{"formula": "B8 barium oxide", "case": "uniaxially strained by -2.4% along [11̄00]", "xc": "PET-OMat-S (machine-learned potential)", "volume [Å³/atom]": 21.3}
{"formula": "TaV2CN2", "sg": "Cm", "xc": "PBEsol", "volume [Å³/atom]": 9.4}